First-principles data

formula	system	functional	remark	result
β-phase Si3N4(0001) covered by 6.0 OH and 6.0 NH per nm²	bis(ethylcyclopentadienyl)ruthenium adsorbed on a full inhibitor layer of (dimethylamino)trimethylsilane (bound by SiMe3(NMe2) + H* → SiC3H9* + C2H7N; 2.0 per nm²), less one molecule per cell,, 1.50 nm² cell, gas at 10 Pa	transition-state theory on r2SCAN+rVV10	not checked against measurements; the slab has a lower form; with estimated vibrations	log10 θeq of the intact molecule at 250 °C, neglecting reactions -4.5
amorphous Al2O3 with 7.2 OH per 100 Å² of surface	MoCl5 adsorbed on a full inhibitor layer of 1,2,4-triazole (bound by triazole + OH* → C2H2N3* + H2O; 2.7 per nm²), 1.11 nm² cell, gas at 10 Pa	transition-state theory on optB88-vdW//r2SCAN+rVV10	not checked against measurements; one patch of a glass that a learned potential made; the slab has a lower form; with estimated vibrations	log10 θeq of the intact molecule at 400 °C, neglecting reactions -0.7
amorphous HfO2 with 6.7 OH per 100 Å² of surface	CF3C2H4SH adsorbed, 1.19 nm² cell, gas at 10 Pa	transition-state theory on rev-vdW-DF2//r2SCAN+rVV10	not checked against measurements; one patch of a glass that a learned potential made	log10 θeq of the intact molecule at 250 °C, neglecting reactions -6.6
pristine Cu(111)	AlCl3 adsorbed on a full inhibitor layer of butanethiol (bound by BuSH → C4H9S* + ½ H2; 6.1 per nm²), 1.48 nm² cell, gas at 10 Pa	transition-state theory on r2SCAN+rVV10	not checked against measurements; with estimated vibrations	log10 θeq of the intact molecule at 250 °C, neglecting reactions -8.9
dried amorphous SiO2, with strained, exposed Si and 1.4 free OH per nm²	GeCl4 adsorbed, 1.45 nm² cell, gas at 10 Pa	transition-state theory on rev-vdW-DF2//r2SCAN+rVV10	not checked against measurements; one patch of a glass that a learned potential made; the slab has a lower form	log10 θeq of the intact molecule at 250 °C, neglecting reactions -8.2
pristine Ru(0001)	HfI4 adsorbed on a full inhibitor layer of ethanol (bound by EtOH → C2H5O* + ½ H2; 5.7 per nm²), less one molecule per cell,, 1.57 nm² cell, gas at 10 Pa	transition-state theory on optB88-vdW//r2SCAN+rVV10	not checked against measurements; it binds more strongly between the inhibitors; with estimated vibrations	log10 θeq of the intact molecule at 250 °C, neglecting reactions -9.0
TiN(111), with a full layer of O in the places of the next N, and H on one O in three	MoCl5 adsorbed on a full inhibitor layer of trimethoxy(propyl)silane (bound by Si(nPr)(OMe)3 + H* → SiC5H13O2* + CH4O; 1.8 per nm²), 1.62 nm² cell, gas at 10 Pa	transition-state theory on optB88-vdW//r2SCAN+rVV10	not checked against measurements; each molecule is taken to wait as the bound ion; the adsorbed precursor is ionized, so this holds only at about one per cell; with estimated vibrations	log10 θeq of the intact molecule at 400 °C, neglecting reactions -0.4
pristine Mo(110)	MoO2Cl2 adsorbed on a full inhibitor layer of 1-hexyne (bound by BuCCH → C6H9* + ½ H2; 5.9 per nm²), 1.54 nm² cell, gas at 10 Pa	transition-state theory on optB88-vdW//r2SCAN+rVV10	not checked against measurements; with estimated vibrations	log10 θeq of the intact molecule at 400 °C, neglecting reactions -9.3
pristine W(110)	tetrakis(ethylmethylamido)hafnium adsorbed on a full inhibitor layer of 3-hexyne (bound by hexyne → C6H9* + ½ H2; 3.4 per nm²), less one molecule per cell,, 1.48 nm² cell, gas at 10 Pa	transition-state theory on optB88-vdW//r2SCAN+rVV10	not checked against measurements; with estimated vibrations	log10 θeq of the intact molecule at 250 °C, neglecting reactions -5.6
clean Si(100)-p(2×2) with buckled dimers	GeCl4 adsorbed, 1.18 nm² cell, gas at 10 Pa	transition-state theory on rev-vdW-DF2//r2SCAN+rVV10	this method missed its lab check on desorption; a lower, reacted state exists	log10 θeq of the intact molecule at 250 °C, neglecting reactions -8.1
amorphous TiO2 with 4.1 OH per nm²	MoO2Cl2 adsorbed on a full inhibitor layer of trimethoxy(propyl)silane (bound by Si(nPr)(OMe)3 + H* → SiC5H13O2* + CH4O; 2.0 per nm²), 1.46 nm² cell, gas at 10 Pa	transition-state theory on optB88-vdW//r2SCAN+rVV10	not checked against measurements; one patch of a glass that a learned potential made; with estimated vibrations	log10 θeq of the intact molecule at 400 °C, neglecting reactions -3.2